Computed values

| Crystal | Space group | Functional | Result |
|---|---|---|---|
| Ti5Si3O | P63/mcm | DFT (r2SCAN) | ε_2^inter(3 eV) 13; ε_2^inter(5 eV) 8.1 |
| Hf2PtGe2 | C2/m | DFT (r2SCAN) | ε_2^inter(3 eV) 17; ε_2^inter(5 eV) 11 |
| Y3Ir2In3 | P-62m | DFT (r2SCAN) | ε_2^inter(3 eV) 12; ε_2^inter(5 eV) 6.8 |
| FeAl5 | Pmma | DFT (r2SCAN) | ε_2^inter(3 eV) 30; ε_2^inter(5 eV) 6.5 |
| LaMg2Cu | Cmcm | DFT (r2SCAN) | ε_2^inter(3 eV) 5.8; ε_2^inter(5 eV) 5.5 |
| CeCoAl | C2/m | DFT (r2SCAN) | ε_2^inter(3 eV) 18; ε_2^inter(5 eV) 9.7 |
| Cr3Si | Pm-3n | DFT (r2SCAN) | ε_2^inter(3 eV) 24; ε_2^inter(5 eV) 10 |
| Sr2Mg3Zn6 | Cmmm | DFT (r2SCAN) | ε_2^inter(0.5 eV) 103; ε_2^inter(0.75 eV) 55; ε_2^inter(1 eV) 36; ε_2^inter(1.25 eV) 21; ε_2^inter(1.5 eV) 18; ε_2^inter(2 eV) 9.5 |